T′-La2CuO4 in I4/mmm, -2% biaxial strain in the (001) plane | DFT-LDA | electronic DOS in a window of about ±0.2 eV centered on the Fermi energy: 0.130 states/eV per atom
tetragonal AcZn2PN4 in No. 121 | TASK | harmonic average of the effective mass of holes over crystal directions: 0.758 m_0
cubic TaRuCoCu in No. 216 | HISS | electronic DOS in a window of about ±0.2 eV centered on the Fermi energy: 0.541 states/eV per atom | Fermi velocity averaged over the Fermi surface: 4.729 10⁵ m/s
orthorhombic ordered In0.5Ga0.5Sb in No. 25 | HSE06 hybrid DFT (remark: doubtful) | Fermi velocity averaged over the Fermi surface: 12.88 10⁵ m/s
Cd2Hg2SeSTe2 in Pm | DFT (PBEsol) | transverse wave speed cT in a polycrystalline solid: 1.425 km s⁻¹ | Debye temperature from elastic constants: 153.2 K
SnSiO3 in R-3 | PET-OMat-S (machine-learned potential) | elastic modulus C44: 9.84 GPa | νH: 0.206 | longitudinal acoustic velocity (polycrystalline average): 4.341 km s⁻¹ | transverse wave speed cT in a polycrystalline solid: 2.643 km s⁻¹ | Debye temperature from elastic constants: 360.6 K
orthorhombic ordered W0.75Mo0.25Ta2 in No. 71 | HISS | electronic DOS in a window of about ±0.4 eV centered on the Fermi energy: 0.749 states/eV per atom
monoclinic NaAl2S3I in No. 8, -2.25% biaxial strain in the (001) plane | r2SCAN meta-GGA | lattice parameter a: 12.21 Å | unit cell dimension b: 3.669 Å | lattice parameter c: 8.086 Å | mass density: 2.763 g cm⁻³ | average distance from each atom to its closest neighbor: 2.352 Å | minimum first-shell distance around Na: 2.737 Å
orthorhombic NbV3Ni2 in No. 42 | DFT (PBEsol) | min. optical phonon freq. at Γ (imag. as negative): 134.9 cm-1
rhombohedral LiSnNO in No. 160 | B1WC | calculated Eg^dir: 2.112 eV
monoclinic Lu4S4TeSe in No. 12 | DFT-LDA (remark: doubtful) | harmonic average of the effective mass of holes over crystal directions: 0.595 m_0
tetragonal HfRu2As2 in No. 139, on the lattice of HfRu2P2 | r2SCAN meta-GGA | average distance from each atom to its closest neighbor: 2.414 Å | mean As-site bond distance (CN = 5): 2.295 Å